With DFT (r2SCAN), we obtain for TiRuNi3Al3 [Amm2, #38] (-0.8% axial strain in the [100] direction) a D(E) averaged from about 0.2 eV below to about 0.2 eV above E_F of 0.608 states/eV per atom, an energy relative to the unstrained structure of 0.717 meV/atom and a uniaxial tensile stress (negative in compression) of -1.966 GPa.
With DFT-PBEsol, we obtain for Cu2PbSeS2 [Cc, #9] (remark: without LO-TO splitting) a highest optical phonon frequency at Γ of 300 cm^-1.